Calculations on a shorted capacitor of tetragonal (P4mm) PbTiO3 (001) between Ni-ended NiAl(001) electrodes (16 cation planes thick, ending in TiO2 below and PbO above, CsCl-type NiAl strained to fit the film, abrupt single-domain model, polarized toward the top interface) with r2SCAN+rVV10 (remark: not checked against measurements) yield a P⊥(mid-film)/P⊥(bulk) of 93 %. With r2SCAN-D4/SMD//B3LYP-D4 with no outer waters, we obtain for the aqueous conversion of [ReO3(C6H5O2)(H2O)] (distorted octahedral, singlet, ligand bound by 1 phenolic O and 1 phenolic OH, protonated at coordinated phenolic O) to [ReO3(C6H5O2)] (trigonal bipyramidal, singlet, ligand bound by 1 phenolic O and 1 phenolic OH, protonated at coordinated phenolic O) (balanced by liquid water; ligand, in any protonation state: catecholate) (remark: not checked against measurements) a standard Gibbs energy change at 25 °C of 1.1 kJ/mol. Calculations on an O atom (neighbours Zn at 1.86 Å (which has 3 O), Ga at 1.93 Å (4 O), Ga at 1.98 Å (5 O); 3.73 Å from the defect) at an O vacancy (charge +2; the missing O was bonded to 2 In and 1 Zn; nearest metals In at 2.5 Å, Zn at 2.6 Å, In at 2.7 Å, Ga at 3.3 Å and Ga at 3.6 Å) in low-density amorphous structure of InGaZnO4 at 4.75 grams per cubic centimetre (1 eV broadening, energies calibrated against the measured ZnO peak) with r2SCAN with half a core hole (remark: not checked against measurements; a learned potential made the glass; the structure isn't a minimum in HSE06; includes a lasting rearrangement of the glass) yield an oxygen K-edge photoabsorption cross section at peak 1 of 3 of 1.82 Mb, a X-ray absorption cross-section σ at the 2nd of 3 O K-edge peaks of 0.59 Mb and an O K-edge XAS peak height (absolute cross section, 3rd of 3 peaks) of 0.54 Mb. With ωB97M-V/SMD//B3LYP-D4, we obtain for the second transition state in the aqueous cleavage of the Si-O bond of Si-OH at a bridgehead of the cage Si(OSiH2O)3SiH (a cluster model of SiO2) by acid hydrolysis with H3O⁺ (3 further explicit waters, etchant at 1 mol/L, associative path; at this point: Si-O breaks and H transfer) a Si–O(leaving group) Wiberg bond index of 0.33, an IAO charge on the central Si atom of 1.89 e and a charge of the departing O atom in the intrinsic atomic orbital basis of -0.69 e.